Calculated properties

r²SCAN+U gives Ag2CuF6 (P21/c) a field gradient Vzz (Ag) of -16.1 ×10²¹ V/m², a field gradient's asymmetry (Ag) of 0.35, a field gradient Vzz (Cu) of -21.7 ×10²¹ V/m², a field gradient's asymmetry (Cu) of 0.13, a quadrupole coupling size (Cu) of 115 MHz and a highest NQR line (Cu) of 57.8 MHz.
DFT-r2SCAN predicts that YZr (Cmcm, No. 63) has a field gradient Vzz (Y) of 1.49 ×10²¹ V/m², a field gradient's asymmetry (Y) of 0.71, a field gradient Vzz (Zr) of -4.84 ×10²¹ V/m², a field gradient's asymmetry (Zr) of 0.25, a quadrupole coupling size (Zr) of 20.6 MHz and a highest NQR line (Zr) of 6.10 MHz.
DFT-r2SCAN gives Tl$_2$SrP$_2$O$_6$ (C2/m, No. 12) a field gradient Vzz (Tl) of 5.42 ×10²¹ V/m², a field gradient's asymmetry (Tl) of 0.22, a field gradient Vzz (Sr) of 1.48 ×10²¹ V/m², a field gradient's asymmetry (Sr) of 0.66, a quadrupole coupling size (Sr) of 10.9 MHz and a highest NQR line (Sr) of 1.75 MHz.
DFT-r2SCAN predicts that SrPH (P21/m) has a field gradient Vzz (Sr) of -0.83 ×10²¹ V/m², a field gradient's asymmetry (Sr) of 0.17, a quadrupole coupling size (Sr) of 6.10 MHz, a highest NQR line (Sr) of 1.02 MHz, a field gradient Vzz (P) of 10.6 ×10²¹ V/m² and a field gradient's asymmetry (P) of 0.00.
DFT-r2SCAN predicts that NaTl$_2$AgF$_6$ (R3, No. 146) has a field gradient Vzz (Na) of 0.21 ×10²¹ V/m², a field gradient's asymmetry (Na) of 0.01, a quadrupole coupling size (Na) of 0.524 MHz, a highest NQR line (Na) of 0.262 MHz, a field gradient Vzz (Ag) of 5.26 ×10²¹ V/m² and a field gradient's asymmetry (Ag) of 0.00.
r²SCAN+rVV10 gives C$_{10}$H$_{10}$AgBF$_4$N$_4$S (P2$_1$2$_1$2, No. 18) a field gradient Vzz (Ag) of -1.51 ×10²¹ V/m², a field gradient's asymmetry (Ag) of 0.27, a field gradient Vzz (B) of -0.028 ×10²¹ V/m², a field gradient's asymmetry (B) of 0.89, a quadrupole coupling size (B) of 0.028 MHz and a highest NQR line (B) of 0.015 MHz.
DFT-r2SCAN predicts that Rb$_2$KAsF$_6$ (Fm$\bar{3}$m, No. 225) has a field gradient Vzz (Rb) of 0.00 ×10²¹ V/m², a field gradient Vzz (K) of 0.00 ×10²¹ V/m², a field gradient Vzz (As) of 0.00 ×10²¹ V/m², a field gradient Vzz (F) of 6.28 ×10²¹ V/m² and a field gradient's asymmetry (F) of 0.00.
DFT-r2SCAN gives Ra$_3$Ti$_2$O$_7$ (I4/mmm, No. 139) a field gradient Vzz (Ti) of -3.48 ×10²¹ V/m², a field gradient's asymmetry (Ti) of 0.00, a quadrupole coupling size (Ti) of 20.8 MHz and a highest NQR line (Ti) of 4.45 MHz.
DFT-r2SCAN gives CaAu$_2$F$_8$ (Pnnm, No. 58) a field gradient Vzz (Ca) of 2.29 ×10²¹ V/m², a field gradient's asymmetry (Ca) of 0.02, a quadrupole coupling size (Ca) of 2.26 MHz and a highest NQR line (Ca) of 0.484 MHz.
r²SCAN+rVV10 predicts that Tl$_4$Bi$_3$InS$_8$ (R$\bar{3}$m, No. 166) has a field gradient Vzz (Bi) of 2.88 ×10²¹ V/m², a field gradient's asymmetry (Bi) of 0.17, a quadrupole coupling size (Bi) of 29.4 MHz, a highest NQR line (Bi) of 4.88 MHz, a field gradient Vzz (In) of 1.39 ×10²¹ V/m² and a field gradient's asymmetry (In) of 0.00.
DFT-r2SCAN predicts that Mg2Pd2In (R-3m) has a field gradient Vzz (Mg) of 0.35 ×10²¹ V/m², a field gradient's asymmetry (Mg) of 0.00, a quadrupole coupling size (Mg) of 1.70 MHz, a highest NQR line (Mg) of 0.510 MHz, a field gradient Vzz (Pd) of -4.91 ×10²¹ V/m² and a field gradient's asymmetry (Pd) of 0.00.
DFT-r2SCAN predicts that RaRuTeO6 (P312) has a field gradient Vzz (Ra) of -27.3 ×10²¹ V/m², a field gradient's asymmetry (Ra) of 0.00, a field gradient Vzz (Ru) of -18.4 ×10²¹ V/m², a field gradient's asymmetry (Ru) of 0.00, a quadrupole coupling size (Ru) of 205 MHz and a highest NQR line (Ru) of 61.4 MHz.